First-principles data

compound & symmetry & method & BSE absorption cross-section at the first N K-edge peak [Mb] \\
\hline
BF₆NO & Cm & the Bethe-Salpeter equation for an X-ray absorption spectrum (on r²SCAN's bands) & 6.925 \\
BrNO₂ & Pmmn & the Bethe-Salpeter equation for an X-ray absorption spectrum (on r²SCAN's bands) & 9.781 \\
nitrosyl fluoroborate ((NO)(BF₄)) & C2 & the Bethe-Salpeter equation for an X-ray absorption spectrum (on r²SCAN's bands) & 10.481 \\
CF₅NO & P1 & the Bethe-Salpeter equation for an X-ray absorption spectrum (on r²SCAN's bands) & 8.192 \\